crystal, space group, case, method, remark, result
the gas-phase reaction MoO2HI → MoO2 + HI, -, -, transition-state theory on PBE0-D3(BJ), not checked against measurements; the saddle lies below the separated products; the products need a change of spin, lg(k∞/s⁻¹) at T = 200 °C -16.1; lg(k∞/s⁻¹) at T = 300 °C -10.3; lg(k∞/s⁻¹) at T = 400 °C -6.2
gaseous Cu(OH)(dmap), -, name: (1-dimethylamino-2-propoxo)(hydroxo)copper, r2SCAN-D4//ωB97X-D3(BJ), not checked against measurements; the double hybrid and the other functionals disagree, EA (vertical) 0.89 eV; AEA with rearrangement upon electron attachment 1.56 eV; VDE (rearranged anion) 2.66 eV
MoF3Cl⁺ + F + 2e⁻ channel in electron ionization of gaseous MoF4Cl, -, -, r2SCAN-D4//ωB97X-D3(BJ), not checked against measurements, thermochemical onset at 0 K 13.22 eV
monoclinic HfO2, P2_1/c, "silicon-silicon pair (Si_Hf–Si_Hf), charge -2, C1 symmetry, local vibrational mode: the 2nd highest of 2, mainly a stretch of O-Si", RPBE at r2SCAN's lattice, "its lab check passed, but had no case like this; may lie within the host's longitudinal optical band", mode frequency (harmonic) 807 cm^-1
a-SiO2 (4.1 OH/nm²), -, "band of the rock of CH3 bonded to C (mixed with the rock of CH3 bonded to N; the highest in wavenumber of 3 such; 3 modes per cell) at the reacting site before the step O-H* + O-Hf(NEtMe)3* → (O)2Hf(NEtMe)2* + HNEtMe (earlier: Hf(NEtMe)4 binds at O-H and loses NEtMe as HNEtMe), 1.5 nm² supercell", r2SCAN+rVV10, "one small patch, and a learned potential made the glass", proportion of the band due to the named motion 44 %
CH2C(CH2)O* → CH2C(CH)O* + H* on Ir(111), -, -, optB88-vdW//rev-vdW-DF2, the same calculation in rev-vdW-DF2 missed its lab check, barrier height from the adsorbed reactant to the transition state 1.13 eV
Si2H6(ads) → SiH3SiH2(ads) + H(ads) on Ni-terminated δ-Ni2Si(100) (axes b < a < c), -, -, optB88-vdW//rev-vdW-DF2, not checked against measurements; a bond is so stretched that an adsorbate may be little more than its pieces, ΔE_r (each adsorbed species calculated separately) -0.10 eV
amorphous 5:1:3 indium-gallium-zinc oxide, -, "O atom (neighbours Ga at 1.93 Å (which has 5 O), Zn at 2.04 Å (4 O), Zn at 2.08 Å (5 O), In at 2.21 Å (6 O)), quenched structure 3, no defects, broadening of 1 eV, energy axis shifted so the ZnO peak matches experiment", r2SCAN with a full core hole, not checked against measurements; a learned potential made the glass, "σ_peak (O K-edge absorption, 1st of 3 peaks) 1.14 Mb; cross section at the 2nd of 3 maxima in the O K-edge NEXAFS 0.62 Mb; O K-edge XAS peak height (absolute cross section, 3rd of 3 peaks) 0.81 Mb"
a-MgSiO3, -, "reaction Si-O + H2O → Si-OH + H-O of one molecule with one Si-O bond, 3-bond average, typical sites", r2SCAN on r2SCAN+rVV10 geometries, "barely checked against measurements; a learned potential made the glass; probably about 0.2 eV too low, to judge by coupled cluster on molecules; the search is unsure in glasses with a metal; at some sites the attacked bond doesn't fully break; includes the molecule's move from another atom, where it may react more easily", energy barrier relative to the most stable pre-reaction complex at the bond 1.96 eV
"free-standing Hf0.5Zr0.5O2 slab (parent phase: polar orthorhombic Pca21, orientation: (001), cation layers: 8)", -, "[001] polar axis, Hf and Zr on alternating atomic planes, adsorption of 2 H2O per face plus transfer of 1 H⁺ from the positive to the negative face in each 26 Å² cell", one-shot HSE06 on r2SCAN+rVV10 orbitals and geometries, not checked against measurements, "surface formation energy (mean of both faces, relative to the crystal and free H2O at 0 K) -0.10 J/m^2; excess energy over the bulk monoclinic (P21/c) polymorph and free H2O molecules at 0 K 46.2 meV per cation; polymorph energy of the bulk from which the slab was cut, measured from the monoclinic (P21/c) bulk 66.7 meV per cation"
Langmuir–Hinshelwood step cyclo[CCHCHCHCHCH](a) + O(a) → cyclo[CCHCHCCHCH](a) + OH(a) over W(110), -, -, RPBE//rev-vdW-DF2, -, E_act vs. separately adsorbed reactants 1.69 eV
the aqueous cleavage of the Si-O bond of SiF3-OSO2OH (a cluster model of SiO2 in sulfuric acid) by acid hydrolysis with H3O⁺, -, "3 further explicit waters, etchant at 1 mol/L, associative path", LC-ωPBE-D3(BJ)/SMD//B3LYP-D4, "this method missed its lab check; no saddle was found, so a constrained structure stands in for it; probably too high, as the hydronium must stay beside the bond", "relative free energy of TS2 at 25 °C (Si-O bond formation, separated reactants taken as zero) 14.8 kJ/mol"
F-terminated amorphous Al2O3 (7.2 F nm⁻²), -, "inhibitor layer of (dimethylamino)trimethylsilane (bound by SiMe3(NMe2) → SiMe3(NMe2)*), 1.11 nm² surface unit cell", rev-vdW-DF2//r2SCAN+rVV10, r2SCAN+rVV10 missed its lab check on layers' densities and losses; one more molecule would fit; one patch of a glass that a learned potential made; the slab has a lower form, "saturation coverage, until sites run out or further molecules gain over 0.5 eV less than the first 0.9 molecules per nm²"
gas-phase reaction MoOF4 + NH3 → MoOF3(NH2) + HF, -, -, ωB97M-V//PBE0-D3(BJ), not checked against measurements, enthalpy change of the reaction at 298 K 52.9 kJ/mol; Gibbs free energy of reaction at 298 K and 1 bar 50 kJ/mol; Gibbs free energy of reaction at 500 K and 1 bar 48 kJ/mol; Gibbs free energy of reaction at 700 K and 1 bar 45 kJ/mol
amorphous In-Ga-Zn oxide (In:Ga:Zn = 1:1:2), -, "In atom (with a share of the trapped electrons; neighbours O at 2.14, 2.14 and 2.29 Å; nearest metal Zn at 2.63 Å; 3.89 Å from the defect) at interstitial H (charge -1; as a hydroxyl; nearest metals Zn at 2.3 Å, Zn at 2.4 Å, In at 2.5 Å, Zn at 2.8 Å and Zn at 3.1 Å)", HSE06 ΔSCF on r2SCAN geometries, "not checked against measurements; a learned potential made the glass; metals trap two of the electrons, and in HSE06 such forms are almost never as stable as charge +1; without the cell's charged background, about 0.2 eV higher per unit of positive charge", core-electron binding energy shift ΔCEBE of In 3d from the In mean in the defect-free film -0.26 eV
(301) TB in NiSi (MnP structure), -, -, LAK + Landauer transport, the same calculation in r2SCAN missed its lab check on pure metals' clean boundaries, resistance-area product 1.25 fΩ m²; mean electron reflection probability 44.5 %; G/A (Landauer) 0.3564 ×10¹⁵ S/m²